First-principles data

Q: What does DFT (PBEsol) give for the IrMn2N(11-20) surface (P-6m2, No. 187) (9.2 Å film) (remark: doubtful)?
A: The surface energy σ is 3.24 J/m^2.

Task: estimate the hybrid DFT (HSE06) result for a neutral Hf-on-Ru antisite in HfRuNiSi2 (I-4m2) (25-atom cell, from the pure elements) (remark: doubtful: it includes the strain energy of another functional's geometry).
Answer: formation energy E_f 2.53 eV